[rev-vdW-DF2] clean tantalum (110) surface, ordered monolayer of the amine C8H19N (R-NH2 → RNH2*, R = octyl), surface density 4.35 molecules per nm², 1 in each cell (remark: this kind of calculation missed its lab check; such changes were mostly too negative): change in work function after coating (Δφ) = -2.80 eV
[r2SCAN+rVV10 on rev-vdW-DF2 geometries] clean gold (111) surface, ordered monolayer of the sulfonic acid C6H6O3S (R-SO3H → RSO3* + ½ H2, R = phenyl), surface density 3.43 molecules per nm², 1 in each cell (remark: this kind of calculation missed its lab check; such changes were mostly too negative; without the herringbone reconstruction): change in work function after coating (Δφ) = -1.35 eV
[rev-vdW-DF2] Si(111), with one OH on each top Si atom, ordered monolayer of the silanetriol C8H20O3Si (O-H* + R-Si(OH)3 → O-Si(OH)2R* + H2O, R = octyl), surface density 3.91 molecules per nm², 2 in each cell (remark: this kind of calculation missed its lab check; such changes were mostly too negative; the silanes aren't cross-linked): work function change upon coating (vacuum level shift, no band bending) = 0.56 eV
[BEEF-vdW on rev-vdW-DF2 geometries] pristine (110) surface of rutile TiO₂, ordered monolayer of the amine C12H27N (R-NH2 → RNH2*, R = dodecyl), surface density 2.61 molecules per nm², 1 in each cell (remark: this kind of calculation missed its lab check; sensitive to the slab's thickness; such changes were mostly too negative): work function change upon coating (vacuum level shift, no band bending) = -1.84 eV
[r2SCAN+rVV10 on rev-vdW-DF2 geometries] bare TiC(100), ordered monolayer of the carboxylic acid C9H18O2 (R-COOH → RCOO* + ½ H2, R = octyl), 5.36 molecules per nm², 1 per cell (remark: this kind of calculation missed its lab check; such changes were mostly too negative): change in work function after coating (Δφ) = -0.35 eV
[BEEF-vdW on rev-vdW-DF2 geometries] (1̄11) face of bare monoclinic ZrO₂, ordered monolayer of the phosphonic acid C6H2F5O3P (R-PO(OH)2 → RPO3H* + H*, R = pentafluorophenyl, H* on a surface anion), surface density 3.38 molecules per nm², 3 in each cell (remark: this kind of calculation missed its lab check; such changes were mostly too negative; protons moved, so the layer isn't quite the equation's product): work function change upon coating (vacuum level shift, no band bending) = 0.49 eV
[optB88-vdW on rev-vdW-DF2 geometries] bare tetragonal SrTiO3(001), SrO-ended, ordered monolayer of the sulfonic acid C4H10O3S (R-SO3H → RSO3* + H*, R = butyl, H* on a surface anion), 4.95 molecules per nm², 3 per cell (remark: this kind of calculation missed its lab check; such changes were mostly too negative): work function change upon coating (vacuum level shift, no band bending) = 1.97 eV
[rev-vdW-DF2] bare GaN(10-10), ordered monolayer of the phosphonic acid C7H9O3P (R-PO(OH)2 → RPO3H* + H*, R = benzyl, H* on a surface anion), 2.43 molecules per nm², 2 per cell (remark: this kind of calculation missed its lab check; such changes were mostly too negative; protons moved, so the layer isn't quite the equation's product): work function change upon coating (vacuum level shift, no band bending) = 0.31 eV
[optB88-vdW on rev-vdW-DF2 geometries] clean platinum (111) surface, ordered monolayer of the phosphonic acid C10H6F17O3P (R-PO(OH)2 → RPO3* + H2, R = 1H,1H,2H,2H-perfluorodecyl), surface density 3.75 molecules per nm², 1 in each cell (remark: this kind of calculation missed its lab check; such changes were mostly too negative; noisy by about 0.05 eV): change in work function after coating (Δφ) = 0.66 eV
[optB88-vdW on rev-vdW-DF2 geometries] clean aluminum (111) surface, ordered monolayer of the carboxylic acid C5H10O2 (R-COOH → RCOO* + ½ H2, R = butyl), surface density 4.84 molecules per nm², 1 in each cell (remark: this kind of calculation missed its lab check; such changes were mostly too negative; noisy by about 0.05 eV; a thicker slab binds a little more weakly): change in work function after coating (Δφ) = -1.71 eV
[BEEF-vdW on rev-vdW-DF2 geometries] pristine NiAl(110), ordered monolayer of the thiol C10H5F17S (R-SH → RS* + ½ H2, R = 1H,1H,2H,2H-perfluorodecyl), surface density 2.89 molecules per nm², 1 in each cell (remark: this kind of calculation missed its lab check; such changes were mostly too negative): change in work function after coating (Δφ) = 0.05 eV
[rev-vdW-DF2] bare rutile GeO2(110), ordered monolayer of the amine C6H7N (R-NH2 → RNH2*, R = phenyl), 4.2 molecules per nm², 3 per cell (remark: this kind of calculation missed its lab check; sensitive to the slab's thickness; such changes were mostly too negative; not every molecule is bonded to the surface): work function change upon coating (vacuum level shift, no band bending) = -2.42 eV
[optB88-vdW on rev-vdW-DF2 geometries] bare Ni(111), ordered monolayer of the amine C6H7N (R-NH2 → RNH2*, R = phenyl), 4.81 molecules per nm², 2 per cell (remark: this kind of calculation missed its lab check; such changes were mostly too negative; noisy by about 0.05 eV): change in work function after coating (Δφ) = -2.71 eV
[optB88-vdW on rev-vdW-DF2 geometries] clean titanium (0001) surface, ordered monolayer of the phosphonic acid C4H11O3P (R-PO(OH)2 → RPO3H* + ½ H2, R = butyl), surface density 3.37 molecules per nm², 1 in each cell (remark: this kind of calculation missed its lab check; r2SCAN+rVV10's magnetism here may be an artefact; such changes were mostly too negative; noisy by about 0.05 eV; a packing that reacted further is lower, so the layer may not last; without spin, though the layer may be magnetic): change in work function after coating (Δφ) = -1.88 eV
[optB88-vdW on rev-vdW-DF2 geometries] bare Cu(100), ordered monolayer of the sulfonic acid C10H5F17O3S (R-SO3H → RSO3* + ½ H2, R = 1H,1H,2H,2H-perfluorodecyl), 3.16 molecules per nm², 1 per cell (remark: this kind of calculation missed its lab check; such changes were mostly too negative; noisy by about 0.05 eV): change in work function after coating (Δφ) = -0.06 eV
[optB88-vdW on rev-vdW-DF2 geometries] bare La₂O₃(0001) in its hexagonal polymorph, ordered monolayer of the sulfonic acid C8H18O3S (R-SO3H → RSO3* + H*, R = octyl, H* on a surface anion), surface density 4.99 molecules per nm², 2 in each cell (remark: this kind of calculation missed its lab check; such changes were mostly too negative; includes a rearrangement of the surface): work function change upon coating (vacuum level shift, no band bending) = -1.59 eV
[rev-vdW-DF2] pristine RuAl(110), ordered monolayer of the sulfonic acid C8H18O3S (R-SO3H → RSO3* + ½ H2, R = octyl), surface density 3.19 molecules per nm², 2 in each cell (remark: this kind of calculation missed its lab check; r2SCAN+rVV10's magnetism here may be an artefact; such changes were mostly too negative): change in work function after coating (Δφ) = -2.15 eV
[r2SCAN+rVV10 on rev-vdW-DF2 geometries] bare AlN(10-10), ordered monolayer of the alcohol C12H26O (R-OH → RO* + H*, R = dodecyl, H* on a surface anion), 3.24 molecules per nm², 1 per cell (remark: this kind of calculation missed its lab check; such changes were mostly too negative): work function change upon coating (vacuum level shift, no band bending) = 0.03 eV
[optB88-vdW on rev-vdW-DF2 geometries] pristine (010) surface of β-Ga₂O₃, ordered monolayer of the carboxylic acid C19H38O2 (R-COOH → RCOO* + H*, R = octadecyl, H* on a surface anion), surface density 1.46 molecules per nm², 1 in each cell (remark: this kind of calculation missed its lab check; such changes were mostly too negative): work function change upon coating (vacuum level shift, no band bending) = -1.28 eV
[rev-vdW-DF2] clean wurtzite ZnO(101̄0) slab, ordered monolayer of the carboxylic acid C13H23F3O2 (R-COOH → RCOO* + H*, R = 12,12,12-trifluorododecyl, H* on a surface anion), surface density 3.98 molecules per nm², 2 in each cell (remark: this kind of calculation missed its lab check; such changes were mostly too negative): work function change upon coating (vacuum level shift, no band bending) = 0.63 eV
[optB88-vdW on rev-vdW-DF2 geometries] clean rhodium (111) surface, ordered monolayer of the phosphonic acid C6H6F9O3P (R-PO(OH)2 → RPO3H* + ½ H2, R = 1H,1H,2H,2H-perfluorohexyl), surface density 2.68 molecules per nm², 1 in each cell (remark: this kind of calculation missed its lab check; such changes were mostly too negative; noisy by about 0.05 eV): change in work function after coating (Δφ) = -0.06 eV
[rev-vdW-DF2] pristine (110) surface of rutile SnO₂, ordered monolayer of the carboxylic acid C13H26O2 (R-COOH → RCOO* + H*, R = dodecyl, H* on a surface anion), surface density 2.33 molecules per nm², 1 in each cell (remark: this kind of calculation missed its lab check; sensitive to the slab's thickness; such changes were mostly too negative): work function change upon coating (vacuum level shift, no band bending) = -1.95 eV
[optB88-vdW on rev-vdW-DF2 geometries] clean tungsten (110) surface, ordered monolayer of the carboxylic acid C12H25NO2 (R-COOH → RCOO* + ½ H2, R = 11-aminoundecyl), surface density 4.04 molecules per nm², 2 in each cell (remark: this kind of calculation missed its lab check; such changes were mostly too negative; noisy by about 0.05 eV; a carboxylate has bent over, and binds through its carbon too): change in work function after coating (Δφ) = -2.16 eV
[BEEF-vdW on rev-vdW-DF2 geometries] bare MgO(100), ordered monolayer of the phosphonic acid C12H27O3P (R-PO(OH)2 → RPO3H* + H*, R = dodecyl, H* on a surface anion), 4.55 molecules per nm², 2 per cell (remark: this kind of calculation missed its lab check; such changes were mostly too negative; protons moved, so the layer isn't quite the equation's product; the molecules pull a cation off the surface, and may etch it): work function change upon coating (vacuum level shift, no band bending) = 0.18 eV